Simulation summary

Crystal & Symmetry & System & Theory & Remark & Result \\
\hline
orthorhombic Fe$_{2}$CoPt$_{2}$Ir$_{3}$ & Pmm2, #25 & -3% biaxial strain in the (010) plane & DFT-PBEsol & doubtful & strain-induced change in total energy 34.34 meV per atom \\
B2 cesium chloride & - & -0.5% biaxial strain in the (111) plane & DFT-PBEsol & - & strain-induced change in total energy 0.177 meV per atom; average in-plane stress (tensile positive) -0.166 GPa \\
trigonal K$_{2}$As$_{2}$SnS$_{6}$ & P$\bar{3}$, #147 & -1.5% uniaxial strain along [11-20] & DFT-PBE & - & strain-induced change in total energy 1.007 meV per atom; stress along the uniaxial loading direction (positive for tension) -0.785 GPa \\
trigonal InAlPAs & P3m1, #156 & -2.4% biaxial strain in the (0001) plane & revPBE+D3(BJ) & - & strain-induced change in total energy 13.24 meV per atom; average in-plane stress (tensile positive) -3.863 GPa \\
L10 NiFe & P4/mmm, #123 & -1% biaxial strain in the (001) plane & EAM (force field) & - & strain-induced change in total energy 1.211 meV per atom; average in-plane stress (tensile positive) -1.955 GPa \\
orthorhombic silica & C222$_{1}$, #20 & -3% biaxial strain in the (100) plane & DFT-r2SCAN & - & strain-induced change in total energy 9.380 meV per atom; average in-plane stress (tensile positive) -3.055 GPa \\
monoclinic Sc$_{2}$In$_{2}$AlN$_{5}$ & C2/m, #12 & -0.75% uniaxial strain along [010] & DFT-r2SCAN & - & strain-induced change in total energy 0.760 meV per atom; stress along the uniaxial loading direction (positive for tension) -2.622 GPa \\
zinc-blende Si$_{0.5}$Ge$_{0.5}$ & - & +1% uniaxial strain along [111] & Tersoff (force field) & - & strain-induced change in total energy 1.082 meV per atom; stress along the uniaxial loading direction (positive for tension) 1.627 GPa \\
monoclinic In$_{4}$Ga$_{2}$PAs$_{5}$ & C2, #5 & +1.5% biaxial strain in the (001) plane & SevenNet-0 (machine-learned potential) & - & strain-induced change in total energy 2.477 meV per atom; average in-plane stress (tensile positive) 0.966 GPa \\
BiSbS$_{3}$ & - & nanosheet, +1.5% biaxial strain in its plane & PET-MAD-S 1.6 (machine-learned potential) & - & strain-induced change in total energy 3.084 meV per atom; average in-plane stress (tensile positive) 1.175 N/m \\
orthorhombic IrWO$_{5}$ & Amm2, #38 & +0.8% biaxial strain in the (001) plane & MACE-MPA-0 (machine-learned potential) & - & strain-induced change in total energy 2.419 meV per atom; average in-plane stress (tensile positive) 3.471 GPa \\
WMo & Cmme & -0.8% biaxial strain in the (001) plane & EAM (force field) & - & strain-induced change in total energy 3.323 meV per atom; average in-plane stress (tensile positive) -4.263 GPa \\